When a neutral arsenic-site vacancy (next to 4 In) in trigonal In₅AlN₄As₂ (P3m1) (calculated in a cell of 36 atoms) is calculated with BEEF-vdW, the density of states N(E) averaged over approximately E_F ± 0.4 eV is 0.143 states/eV per atom.

We ran hybrid DFT (HSE06) on the tetragonal MgPdGa(100) surface (I4mm) (8.1 Å thin film) and found that its work function is 3.80 eV.

When I substituting for Se (4-fold site) in CuSe (Cmcm) (1 in 18) is calculated with DFT-PBEsol, the a-axis lattice constant is 3.903 angstrom, the lattice constant b is 7.015 angstrom, the c-axis lattice parameter is 16.94 angstrom, the average nearest-neighbor distance at the 4-coordinate dopant site is 2.644 angstrom and the ΔV/V (per-atom volumes) is 1.516 %.

When tetragonal Ru₂PtAl₃ (P4/mmm) is calculated with PET-OMat-S (machine-learned potential), the c44 is 99.17 GPa, the Poisson's ratio ν_H in the Hill approximation is 0.291, the speed of sound (longitudinal, polycrystalline) is 5.748 km s⁻¹, the transverse elastic wave velocity in the polycrystal is 3.120 km s⁻¹ and the Debye temperature Θ_D from the average sound velocity is 431.6 K.

We ran DFT (LDA) on orthorhombic RbKPtTe₂ (Imm2) (remark: doubtful) and found that its orientationally averaged effective hole mass (harmonic average) is 1.532 m₀.

We ran hybrid DFT (HSE06) on the orthorhombic YGe₃(110) surface (Cmcm) (3.9 Å thin film) and found that its work function is 3.27 eV.

We ran DFT (r2SCAN) on the orthorhombic Cd₃S₂Te(100) surface (Imm2) (6.4 Å thin film) and found that its specific surface energy is 0.39 J/m^2.

When the tetragonal Y₅AgIn₄(101) surface (P4/mmm) (10.5 Å thin film) is calculated with hybrid DFT (HSE06), the work function is 3.70 eV.

When calcium incorporated on the strontium sublattice in trigonal Sr₂Au₃Al₆ (P31m) (sublattice concentration 1/6) is calculated with hybrid DFT (HSE06), the density of states N(E) averaged over approximately E_F ± 0.4 eV is 0.335 states/eV per atom.

We ran DFT (r2SCAN) on gold incorporated on the palladium sublattice (13-fold site) in tetragonal BaCa₄Pd₅ (P4/mmm) (sublattice concentration 1/20) and found that its substitution energy is -0.58 eV.

When the (100) surface of Pt2Pd2Sn (C2/m) (9.4 Å film) is calculated with hybrid DFT (HSE06), the density of states N(E) averaged over approximately E_F ± 0.2 eV is 0.465 states/eV per atom.

We ran LAK on a neutral Nb vacancy in Ba2FeNbO6 (Fm-3m) (40-atom cell) (remark: not the ground state) and found that its M_tot per cell is 15 Bohr magnetons and its largest atomic spin magnetic moment is 3.917 Bohr magnetons.

We ran PET-OMat-S (machine-learned potential) on the orthorhombic TiAl₂(100) surface (Pmmn) (7.7 Å thin film) and found that its specific surface energy is 1.41 J/m^2.

When the tetragonal V₂In(100) surface (I4/mmm) (7.9 Å thin film) is calculated with HSE12s, the work function is 3.38 eV.

We ran HSEsol on the orthorhombic Cs₂Te₃(100) surface (Immm) (8.8 Å thin film) and found that its valence band maximum below the vacuum level is 3.81 eV.

When neutral interstitial yttrium in tetragonal YZnGa₅ (P4/mmm) (calculated in a cell of 28 atoms) is calculated with BEEF-vdW, the density of states N(E) averaged over approximately E_F ± 0.4 eV is 0.346 states/eV per atom.

When a neutral hafnium-site vacancy in rhombohedral HfTi₄C₂N₃ (R3m) (relative to the pure elements, supercell of 40 atoms) is calculated with DFT (r2SCAN), the defect formation energy is 4.58 eV.

We ran DFT-PBEsol on tetragonal SrCuGa₂Al (I4̄m2) and found that its c33 is 114.8 GPa, its c44 is 42.42 GPa, its Poisson's ratio ν_H in the Hill approximation is 0.259, its speed of sound (longitudinal, polycrystalline) is 4.690 km s⁻¹, its transverse elastic wave velocity in the polycrystal is 2.676 km s⁻¹ and its Debye temperature Θ_D from the average sound velocity is 330.4 K.

When orthorhombic Mn₅PtC₂ (Immm) is calculated with hybrid DFT (HSE06), the density of states N(E) averaged over approximately E_F ± 0.4 eV is 0.280 states/eV per atom, the spin polarization around the Fermi energy is 23.94 % and the largest atomic spin magnetic moment is 3.829 Bohr magnetons.

When Zr3Ti3Ta2N2 (Fmmm) is calculated with HSEsol (remark: doubtful: the cell and its end members may not have kept one structure), the formation energy referenced to the Pm3̄m phases of Ti₃TaN and Zr₃TaN is 27.96 meV per atom.

When the monoclinic La₆NO₅(010) surface (C2/m) (16.3 Å thin film) is calculated with DFT-PBEsol, the density of states N(E) averaged over approximately E_F ± 0.2 eV is 0.565 states/eV per atom.

When the tetragonal Zr₃Ti₂Zn(110) surface (P4/mmm) (6.4 Å thin film) is calculated with DFT-PBEsol, the work function is 3.93 eV.

We ran PET-OMAD-S+D3(BJ) (machine-learned potential) on the orthorhombic Cs₂AgVS₄(010) surface (Fddd) (13.9 Å thin film) and found that its specific surface energy is 0.43 J/m^2.

When Ag4SiCO6 (Pm) is calculated with vdW-DF2, the average volume per atom is 13.9 Å³ per atom.

We ran DFT-PBEsol on the (101) surface of Mg5Zn4Al4 (I4/m) (3.8 Å film) and found that its work function is 3.76 eV.

We ran hybrid DFT (HSE06) on the orthorhombic HfMoGe(100) surface (Pnma) (3.5 Å thin film) (remark: doubtful: it includes the strain energy of another functional's geometry) and found that its specific surface energy is 2.68 J/m^2.

We ran r²SCAN+rVV10 on cadmium incorporated on the calcium sublattice in orthorhombic CaSc₂O₄ (Cmcm) (sublattice concentration 1/6) and found that its substitution energy is 4.34 eV.

When half-Heusler HfPtPb (F-43m) is calculated with DFT (LDA), the electron band mass is 0.72 m₀.

We ran DFT (LDA) on a sheet of 1T-TiSSe (P3m1) (1 layer) (remark: doubtful) and found that its work function is 5.70 eV.

When the hexagonal Zr₂NiAsP(112̄0) surface (P6₃/mmc) (7.6 Å thin film) is calculated with HSE12, the density of states N(E) averaged over approximately E_F ± 0.2 eV is 0.368 states/eV per atom.

We ran DFT (r2SCAN) on a neutral interstitial carbon atom in orthorhombic Ca₃Pd₂Au (Cmmm) (relative to the pure elements, supercell of 24 atoms) and found that its defect formation energy is 1.85 eV.

We ran r²SCAN+rVV10 on Co substituting for Pt (4-fold site) in Sr2MnPt3Si4 (C222) (1 in 9) and found that its density of states N(E) averaged over approximately E_F ± 0.4 eV is 0.472 states/eV per atom, its spin polarization around the Fermi energy is -7.58 %, its M_tot per cell is 11.35 Bohr magnetons and its largest atomic spin magnetic moment is 3.635 Bohr magnetons.